DFT results

TM predicts that the neutral nickel vacancy (5-fold site) in tetragonal Ni2HfGe2 (P4/nmm, tetragonal) (40 atoms per supercell, pure elements as reference) (remark: doubtful: it includes the strain energy of another functional's geometry) has an energy of formation of 1.30 eV.
DFT-r2SCAN gives a neutral Ag-on-Sn antisite in Nb4AgSnC2 (P-6m2) (32-atom cell, from the pure elements) an energy of formation of -0.01 eV.
DFT-HSE06 gives the neutral gold vacancy in tetragonal Ni4AuGa3 (P4/mmm, tetragonal) (32 atoms per supercell, pure elements as reference) (remark: doubtful: it includes the strain energy of another functional's geometry) an energy of formation of 1.32 eV.
DFT-HSE06 predicts that a neutral Cu vacancy in Pd2CuSn (P4/mmm) (32-atom cell, from the pure elements) (remark: doubtful: it includes the strain energy of another functional's geometry) has an energy of formation of 0.48 eV.
DFT-HSE06 predicts that the neutral platinum vacancy in tetragonal Pt2CuGa (I4/mmm, tetragonal) (32 atoms per supercell, pure elements as reference) (remark: doubtful: it includes the strain energy of another functional's geometry) has an energy of formation of 1.75 eV.
DFT-HSE06 predicts that a neutral gallium-on-scandium antisite defect in tetragonal Sc2CuGa2 (P4/mbm, tetragonal) (30 atoms per supercell, pure elements as reference) (remark: doubtful: it includes the strain energy of another functional's geometry) has an energy of formation of 1.53 eV.
DFT-HSE06 predicts that a neutral Si interstitial in MgRuSi4 (Fmmm) (24-atom cell, from the pure elements) (remark: doubtful: it includes the strain energy of another functional's geometry) has an energy of formation of 2.32 eV.
DFT-PBEsol predicts that a neutral Ni vacancy (12-fold site) in Ni12P5 (P-1) (34-atom cell, P-rich) has an energy of formation of -0.07 eV.
DFT-PBEsol gives a neutral Fe vacancy (site 2 of 3) in ScFeAl (Amm2) (36-atom cell, from the pure elements) an energy of formation of 1.31 eV.
DFT-r2SCAN gives the neutral scandium vacancy in tetragonal ScHf2Pt2 (P4/mbm, tetragonal) (30 atoms per supercell, pure elements as reference) an energy of formation of 2.30 eV.
DFT-PBEsol gives a neutral hydrogen interstitial in rhombohedral Y8SbAs3Te4 (R-3m, rhombohedral) (32 atoms per supercell, pure elements as reference) an energy of formation of 0.00 eV.
AM05 predicts that the neutral scandium vacancy (site 1 of 2) in monoclinic Y2Sc4InN7 (C2/m, monoclinic) (42 atoms per supercell, pure elements as reference) (remark: doubtful: it includes the strain energy of another functional's geometry) has an energy of formation of 9.34 eV.
WC gives a neutral lanthanum-on-strontium antisite defect in triclinic SrLaCuTe3 (P-1, triclinic) (36 atoms per supercell, pure elements as reference) (remark: doubtful: it includes the strain energy of another functional's geometry) an energy of formation of 0.50 eV.
DFT-PBEsol gives a neutral tellurium self-interstitial in cubic Zn4SeTe3 (P-43m, cubic) (32 atoms per supercell, pure elements as reference) an energy of formation of 2.21 eV.
DFT-HSE06 predicts that the neutral boron vacancy in trigonal YPd3AuB (P-31m, trigonal) (36 atoms per supercell, pure elements as reference) (remark: doubtful: it includes the strain energy of another functional's geometry) has an energy of formation of 0.23 eV.
r2SCAN+rVV10 gives the neutral lithium vacancy (site 3 of 3) in rhombohedral Li3CuCl4 (R3m, rhombohedral) (32 atoms per supercell, pure elements as reference) an energy of formation of 3.26 eV.
DFT (LDA) predicts that a neutral O vacancy (site 5 of 8) in Cd3Ga2GeO8 (Cm) (28-atom cell, from the pure elements) (remark: doubtful: it includes the strain energy of another functional's geometry) has an energy of formation of 3.63 eV.
DFT-HSE06 gives a neutral rhodium self-interstitial in monoclinic La3Rh2Pt7 (C2/m, monoclinic) (36 atoms per supercell, pure elements as reference) (remark: doubtful: it includes the strain energy of another functional's geometry) an energy of formation of 1.74 eV.
DFT-r2SCAN predicts that a neutral Pd vacancy (12-fold site) in ScPd5Sb (P4/mmm) (28-atom cell, from the pure elements) has an energy of formation of 2.13 eV.
WC predicts that the neutral bismuth vacancy (site 1 of 2) in tetragonal Ca8Bi5S (I-4, tetragonal) (28 atoms per supercell, pure elements as reference) (remark: doubtful: it includes the strain energy of another functional's geometry) has an energy of formation of 1.83 eV.
SevenNet-l3i5 (machine-learned potential) predicts that a neutral cobalt-on-ruthenium antisite defect (site 2 of 3) in orthorhombic Sc6Ru5Co (Immm, orthorhombic) (24 atoms per supercell, pure elements as reference) has an energy of formation of 0.17 eV.
DFT-PBEsol predicts that a neutral Se vacancy in Cu3PSe4 (P-43m) (32-atom cell, from the pure elements) has an energy of formation of 1.39 eV.
DFT-PBEsol predicts that a neutral rhodium-on-gallium antisite defect in rhombohedral YRh4Ga2Al (R-3m, rhombohedral) (32 atoms per supercell, pure elements as reference) has an energy of formation of 1.81 eV.
DFT-PBEsol gives a neutral lanthanum self-interstitial in hexagonal LaPd3In2 (P63/mmc, hexagonal) (36 atoms per supercell, pure elements as reference) (remark: doubtful) an energy of formation of 2.13 eV.